DFT results

We ran r2SCAN + spin-orbit coupling on rhombohedral K3Sc3ZrSe8 [R-3m, rhombohedral] and found that its magnitude of the valence-band spin splitting is 0.00 meV, its spin-splitting parameter α of the valence band is 0.00 eV Å, its magnitude of the conduction-band spin splitting is 0.00 meV and its CB spin-splitting coefficient α is 0.00 eV Å.
We ran r2SCAN + spin-orbit coupling on triclinic C32H30Si2 [P-1, triclinic] and found that its magnitude of the valence-band spin splitting is 0.00 meV, its spin-splitting parameter α of the valence band is 0.00 eV Å, its magnitude of the conduction-band spin splitting is 0.00 meV and its CB spin-splitting coefficient α is 0.00 eV Å.
When the 119Sn Mössbauer parameters of rock-salt SnS [Fm-3m, cubic] is calculated with r²SCAN, the Sn IS vs. CaSnO3 or SnO2 is 3.83 mm/s and the electric quadrupole splitting at the tin nucleus is 0.00 mm/s.
When orthorhombic Y3Pd2Ga9 [Immm, orthorhombic] is calculated with r²SCAN, the reflectivity for light of wavelength 450 nm is 58 %, the reflectivity for light of wavelength 550 nm is 61 %, the reflectivity for light of wavelength 633 nm is 63 % and the reflectivity for light of wavelength 650 nm is 63 %.
When trigonal CaY3Mg8 [P3m1, trigonal] is calculated with r²SCAN, the Y 4d electron count per atom (filled states) is 2.4 and the barycentre of the filled part of the Y 4d band referenced to the Fermi energy is -1.11 eV.
When Mn2P3O10 [P21/m] is calculated with r2SCAN+U, the ΔHf is -2.36 eV/atom.
We ran r²SCAN on Co3PtN [Pm-3m] and found that its ε2 at 3 eV excluding the intraband (Drude) term is 11 and its ε2 at 5 eV excluding the intraband (Drude) term is 10.
When orthorhombic La2CuAl [Imm2, orthorhombic] is calculated with r²SCAN, the C_abs/V of a small sphere in water (400–700 nm) is 16 μm²/μm³ and the C_abs/V of a small sphere in water (700–1350 nm) is 4.7 μm²/μm³.
We ran r2SCAN+U shifted to the HSE06 gap on monoclinic ZnMn3O(PO4)3 [P2_1/m, monoclinic] and found that its refractive index at 589 nm for light polarized at 40° to a is 1.83, its index of refraction at 589 nm for light polarized 49° from the c-axis is 2.02 and its refractive index along the b axis at 589 nm is 2.20.
We ran r²SCAN on LaAg5S4 [C2/m] and found that its ΔHf is -0.68 eV/atom.
We ran r²SCAN on cubic ScRuPdGa [F-43m, cubic] and found that its ε2 at 0.5 eV excluding the intraband (Drude) term is 55, its ε2 at 0.75 eV excluding the intraband (Drude) term is 56, its ε2 at 1 eV excluding the intraband (Drude) term is 45, its ε2 at 1.25 eV excluding the intraband (Drude) term is 33, its ε2 at 1.5 eV excluding the intraband (Drude) term is 22 and its ε2 at 2 eV excluding the intraband (Drude) term is 15.
We ran r2SCAN+U on monoclinic Rb3CeBr6 [P2_1/c, monoclinic] and found that its volume per atom is 41.1 Å3/atom.
When rhombohedral Sr3ErRhO6 [R-3c, rhombohedral] is calculated with r²SCAN, the electric field gradient (EFG) Vzz at strontium nuclei is 4.37 ×10²¹ V/m², the (Vxx − Vyy)/Vzz at the Sr site is 0.31, the magnitude of the Sr quadrupole coupling constant is 32.2 MHz, the frequency of the uppermost Sr NQR line is 5.33 MHz, the electric field gradient (EFG) Vzz at rhodium nuclei is 3.08 ×10²¹ V/m² and the (Vxx − Vyy)/Vzz at the Rh site is 0.00.
We ran r2SCAN+rVV10 on monoclinic SrPdPtBi2 [P2_1/m, monoclinic] and found that its lightness in the CIE L*a*b* color space is 72, its CIE 1976 a* coordinate is 7, its CIELAB b* is 10 and its C*ab is 13.
In experiments on PdTe2 (C6, P-3m1), the band gap is 0 eV (a metal, no gap). We ran HSE on orthorhombic PdTe2 [Cmce, orthorhombic] and found that its theoretical E_gap with SO coupling is 0.00 eV.
When ErOs2 [P63/mmc] is calculated with r²SCAN, the elastic constant C11 is 299 GPa, the elastic constant C12 is 203 GPa, the elastic constant C13 is 205 GPa, the elastic constant C33 is 275 GPa and the elastic constant C44 is 58.5 GPa.
When monoclinic NiVSe2 [P2_1/c, monoclinic] is calculated with r2SCAN+rVV10, the electric field gradient (EFG) Vzz at nickel nuclei is 2.85 ×10²¹ V/m², the (Vxx − Vyy)/Vzz at the Ni site is 0.67, the magnitude of the Ni quadrupole coupling constant is 11.2 MHz, the frequency of the uppermost Ni NQR line is 5.99 MHz, the electric field gradient (EFG) Vzz at vanadium nuclei is -3.30 ×10²¹ V/m² and the (Vxx − Vyy)/Vzz at the V site is 0.87.
When orthorhombic Sc2Rh [Fddd, orthorhombic] is calculated with r²SCAN, the electric field gradient (EFG) Vzz at rhodium nuclei is -16.3 ×10²¹ V/m² and the (Vxx − Vyy)/Vzz at the Rh site is 0.18.
We ran r²SCAN on CoNi4Rh4 [I4/mmm] and found that its energy width ΔE of the hyperbolic window is 0.00 eV and its absorptive part ε2 of the interband dielectric function averaged from 800 to 2500 nm is 67.
When Sm2Te2S [Cmcm] is calculated with r2SCAN+rVV10, the hole eff. mass (c direction) is 0.29 mₑ, the effective hole mass parallel to a is 0.48 mₑ and the hole effective mass along b is 0.67 mₑ.
When trigonal BaCoNpO6 [P312, trigonal] is calculated with r2SCAN+U, the electric field gradient (EFG) Vzz at barium nuclei is -16.5 ×10²¹ V/m², the (Vxx − Vyy)/Vzz at the Ba site is 0.00, the magnitude of the Ba quadrupole coupling constant is 94.0 MHz, the frequency of the uppermost Ba NQR line is 47.0 MHz, the electric field gradient (EFG) Vzz at cobalt nuclei is -1.05 ×10²¹ V/m² and the (Vxx − Vyy)/Vzz at the Co site is 0.00.
When tetragonal Fe14RhIr [P4/mmm, tetragonal] is calculated with r²SCAN, the local magnetic moment on Rh is 0.92 μB and the local magnetic moment on Ir is 0.72 μB.
When tetragonal La4AgAl [P4/mmm, tetragonal] is calculated with r²SCAN (remark: metallic, and in good metals electrons carry most of the heat), the Pugh ratio (K/G) is 1.75, the longitudinal acoustic velocity is 3.23 km/s, the shear sound velocity is 1.84 km/s, the average sound velocity is 2.04 km/s, the Debye temperature is 193 K and the κL,min is 0.39 W/mK.
When monoclinic BaSr3Sn4O12 [Pm, monoclinic] is calculated with HSE, the theoretical E_gap with SO coupling is 3.29 eV.
When triclinic CsNpSn2Br8 [P-1, triclinic] is calculated with r2SCAN+rVV10, the hole effective mass mh* at 3° to the [1−10] axis is 1.9 mₑ and the hole effective mass mh* at 5° to the [110] axis is 34 mₑ.
When tetragonal La2Ag2O2SeS [P4mm, tetragonal] is calculated with r²SCAN, the average Bader volume of Ag is 18.8 Å^3, the average Bader volume of La is 19.6 Å^3, the average Bader volume of O is 13.2 Å^3, the average Bader volume of Se is 27.9 Å^3 and the average Bader volume of S is 24.5 Å^3.
We ran r²SCAN on orthorhombic BaIn3Ga [Cmcm, orthorhombic] and found that its ΔHf is -0.51 eV/atom.
We ran r²SCAN on orthorhombic Ca5Zn6 [Cmmm, orthorhombic] and found that its modulus of rigidity is 14.8 GPa, its Young's modulus is 39.2 GPa, its lateral contraction ratio ν is 0.32, its D_calc is 3.59 g/cm^3, its bulk modulus is 35.2 GPa and its universal anisotropy factor AU is 1.3.
We ran r²SCAN on Rb2Pt(H2O2)(CN)4 [C2/c] and found that its effective mass of electrons is 0.59 mₑ.
When YNiGa3Al [Cmcm] is calculated with r²SCAN, the worst-axis resistivity scaling figure of merit ρ0 × λ is 30.0 ×10⁻¹⁶ Ω m².
We ran HSE on monoclinic Ce4N2SCl [P2/m, monoclinic] and found that its theoretical band gap Eg is 0.00 eV.
We ran r2SCAN+rVV10 on C2H8N6NiS2 [P21/c] and found that its electric field gradient (EFG) Vzz at nickel nuclei is -15.9 ×10²¹ V/m², its (Vxx − Vyy)/Vzz at the Ni site is 0.42, its magnitude of the Ni quadrupole coupling constant is 62.4 MHz, its frequency of the uppermost Ni NQR line is 32.1 MHz, its electric field gradient (EFG) Vzz at carbon nuclei is 2.29 ×10²¹ V/m² and its (Vxx − Vyy)/Vzz at the C site is 0.63.